DFT results

With r2SCAN, we obtain for a (1 0 0)-oriented surface of pyrite-type CdSe2 [Pa-3] (remark: on (100), next to Se) a r2SCAN E_act for surface dissociation of H2 (gas-phase initial state) of 1.105 eV, an energy of dissociatively adsorbed H2 with adjacent fragments, using the r²SCAN functional of 0.93 eV and a DFT-r2SCAN transition-state energy for bond cleavage in H2 of 1.11 eV.
Calculations on a (0 0 1)-oriented surface of Y2CuGe [Amm2] with r2SCAN yield a surface energy of 0.88 J/m².
Calculations on TlIn2I3 [P2_1/m] with HSE06 yield a theoretical minimum vertical gap between the valence and conduction bands of 2.03 eV.
Calculations on Mg2Ni2Ta2O9 [P-3c1] with r2SCAN+U+rVV10 yield a maximum magnetic moment on an individual atom of 1.71 Bohr magnetons, a net magnetization of 0.00 T and an energy advantage of parallel spin alignment over the best alternative arrangement of -3 meV per magnetic atom.